Calculated properties

- Co substituting for Al at the coincidence interface of Al-terminated θ-CuAl2(001) with two sheets of graphene, interfacial area of 1.08 nm² per solute, 3:20 surface-cell matching, rotated 15°, strains of 3.5% and -0.4% applied to the graphene: RPBE+D4 (remark: not checked against measurements; an idealized interface, with no sites tried inside the graphene; its dispersion energy is unsure; its electronic state is unsure) E_seg,min (from a substitutional site in bulk CuAl2, negative if bound) -0.14 eV
- one-layer AgGaP2S6 sheet adopting the CuInP2S6 structure, nonpolar reference, fully relaxed: LDA (remark: not checked against measurements; it has no polar well) ΔE relative to the polar state 0.0 meV per 10-atom cell
- a Ga vacancy near the interface of SiO2 on the polar faces of GaN, 0.6 Å into the GaN from interface 1, the Ga face, (0001), of GaN against SiO2, at a site bonded to 3 N + 1 O: HSE06 (remark: one site in one model; a metastable level; includes a wider rearrangement of the stack; the carrier is trapped on other atoms nearby; this method missed its lab check; includes rebonding) position of the vertical +2 → +1 level above the top of the valence band of GaN 2.11 eV, lattice relaxation energy following the vertical +2 → +1 transition 1.42 eV, position of the vertical +1 → +2 level above the top of the valence band of GaN -0.14 eV, lattice relaxation energy following the vertical +1 → +2 transition 0.84 eV, configuration-coordinate difference ΔQ between the +2 and +1 charge states 9.0 amu^½ Å
- slab of Si(110) whose top-layer atoms are each capped with one H, etch step (*Si)(*SiH)SiH2 → the surface without it + SiH2(g) (SiH2 leaving; once the site has reacted with 1 H2), simulation box with 1.25 nm² in-plane area: HSE06-D3(BJ)//r2SCAN+rVV10 with a ωB97M-V cluster correction (remark: r2SCAN+rVV10 missed its lab check on barriers; no saddle was found) E_a 3.24 eV